HgZn2S2Se (space group No. 160), substitutional As impurity at the S site (next to 4 Zn), on 1 of 8 sublattice sites
functional: optB88-vdW
remark: doubtful
net spin magnetization integrated over the cell: 0.003 μ_B
highest spin moment of any atom: 0.000 μ_B

Cd2SeTe (space group No. 8), substitutional Bi impurity at the Se site (site 4 of 4), on 1 of 8 sublattice sites
functional: r2SCAN+rVV10
net spin magnetization integrated over the cell: 1 μ_B
highest spin moment of any atom: 0.300 μ_B

Ag2SiS3 (space group No. 9), substitutional Pt impurity at the Ag site (site 1 of 2), on 1 of 12 sublattice sites
functional: TASK
net spin magnetization integrated over the cell: 1 μ_B
highest spin moment of any atom: 0.446 μ_B

Al3BN2P2 (space group P-4m2), neutral N vacancy, 64-atom cell
functional: TM
net spin magnetization integrated over the cell: 0.998 μ_B

seligmannite (CuPbAsS3), neutral antisite As on the S sublattice (site 4 of 4), supercell size: 24 atoms
functional: DFT-LDA
remark: doubtful: the moment doesn't fit the electron count, so bands are partly filled on this k-mesh
net spin magnetization integrated over the cell: 0.884 μ_B
highest spin moment of any atom: 0.320 μ_B

FrSbO3 (space group No. 2), neutral Fr monovacancy, supercell size: 30 atoms
functional: optB86b-vdW
net spin magnetization integrated over the cell: 1.002 μ_B
highest spin moment of any atom: 0.453 μ_B

magnesium cadmium zinc oxide MgCdZnO3 (space group No. 186), neutral Zn self-interstitial, supercell size: 48 atoms
functional: HSE06 hybrid DFT
remark: doubtful
net spin magnetization integrated over the cell: 0.500 μ_B
highest spin moment of any atom: 0.028 μ_B

TaRuFeAl intermetallic (space group No. 216), neutral antisite Al on the Fe sublattice, supercell size: 32 atoms
functional: r2SCAN+rVV10
remark: doubtful: the moment doesn't fit the electron count, so bands are partly filled on this k-mesh
net spin magnetization integrated over the cell: 0.778 μ_B
highest spin moment of any atom: 0.368 μ_B

scandium indium nitride Sc6InN7 (space group No. 139), substitutional C impurity at the N site (site 3 of 4), C doping level: 14.3%
functional: r2SCAN meta-GGA
remark: doubtful
net spin magnetization integrated over the cell: 0.305 μ_B
highest spin moment of any atom: 0.125 μ_B

L10 FePt (space group No. 123), substitutional Ga impurity at the Fe site, on 1 of 16 sublattice sites
functional: r2SCAN+rVV10
remark: doubtful
net spin magnetization integrated over the cell: 53.71 μ_B

YMnGeO5 (space group No. 2), neutral Y monovacancy, supercell size: 32 atoms
functional: DFT (PBEsol)
net spin magnetization integrated over the cell: 1 μ_B
highest spin moment of any atom: 2.765 μ_B

HfZr2TiO8 (space group C2/m), F substituting for O (next to 1 Hf and 2 Zr), 1 in 24
functional: r2SCAN+D3(BJ)-ATM
net spin magnetization integrated over the cell: 1 μ_B
highest spin moment of any atom: 0.697 μ_B

Ga2Si2O7 (space group P21/c), Pb substituting for Ga, 1 in 8
functional: SOGGA
net spin magnetization integrated over the cell: 0.999 μ_B
highest spin moment of any atom: 0.276 μ_B

MgSc2MnO6 (space group R-3), Cu substituting for Mg, 1 in 4
functional: r2SCAN meta-GGA
remark: doubtful
net spin magnetization integrated over the cell: 11 μ_B
highest spin moment of any atom: 2.663 μ_B

Mg5PdZn2 intermetallic (space group No. 69), substitutional Co impurity at the Pd site, on 1 of 8 sublattice sites
functional: DFT (PBEsol)
remark: doubtful
net spin magnetization integrated over the cell: 0.567 μ_B
highest spin moment of any atom: 0.575 μ_B

magnesium mercury sulfide MgHgS2 (space group No. 166), substitutional Sb impurity at the S site, on 1 of 14 sublattice sites
functional: r2SCAN meta-GGA
net spin magnetization integrated over the cell: 0.999 μ_B
highest spin moment of any atom: 0.309 μ_B

Ba2BiTaO6 (space group C2/m), H substituting for O (4-fold site), 1 in 18
functional: r2SCAN meta-GGA
net spin magnetization integrated over the cell: 1 μ_B
highest spin moment of any atom: 0.177 μ_B

SrGa4O7 (space group C2/c), Zn substituting for Ga (site 1 of 2), 1 in 8
functional: r2SCAN meta-GGA
net spin magnetization integrated over the cell: 0.999 μ_B
highest spin moment of any atom: 0.416 μ_B

InGaAs2 (space group C222), neutral In-on-As antisite (site 2 of 2), 24-atom cell
functional: rVV10
net spin magnetization integrated over the cell: 0.002 μ_B
highest spin moment of any atom: 0.000 μ_B

SrCaCu2F8 (space group I-4), Cr substituting for Cu (site 2 of 2), 1 in 8
functional: r2SCAN meta-GGA
net spin magnetization integrated over the cell: 9 μ_B
highest spin moment of any atom: 2.550 μ_B

cesium potassium sodium telluride CsKNa2Te2 (space group No. 99), substitutional As impurity at the Te site (site 2 of 2), on 1 of 8 sublattice sites
functional: DFT-LDA
net spin magnetization integrated over the cell: 1 μ_B
highest spin moment of any atom: 0.254 μ_B

scandium indium nitride Sc5In3N8 (space group No. 38), neutral Sc monovacancy (site 3 of 3), supercell size: 32 atoms
functional: r2SCAN meta-GGA
remark: doubtful: the moment doesn't fit the electron count, so bands are partly filled on this k-mesh
net spin magnetization integrated over the cell: 2.008 μ_B
highest spin moment of any atom: 0.243 μ_B

stannite-type Cu2CdSnS4, substitutional As impurity at the Cd site, on 1 of 4 sublattice sites
functional: DFT (PBEsol)
remark: doubtful
net spin magnetization integrated over the cell: 0.166 μ_B
highest spin moment of any atom: 0.021 μ_B

Cu2ZnSnS4 (space group I-4), Rh substituting for Zn, 1 in 4
functional: BEEF-vdW
remark: doubtful
net spin magnetization integrated over the cell: 0.110 μ_B
highest spin moment of any atom: 0.061 μ_B